Calculated properties

## Fe2Ge (No. 139)
hybrid DFT (HSE06) results
density of states within about 0.2 eV of the Fermi level: 0.309 states/eV per atom
spin polarisation near the Fermi level: -24.60 %
largest spin moment on one atom: 3.013 μB

## Cr2CoTe4, film, in (001) orientation,, about 12 Å thick (on the ordered crystal's own axes), with S for the outermost Te
DFT (r2SCAN) results
density of states within about 0.2 eV of the Fermi level: 0.404 states/eV per atom
spin polarisation near the Fermi level: 84.47 %
largest spin moment on one atom: 3.373 μB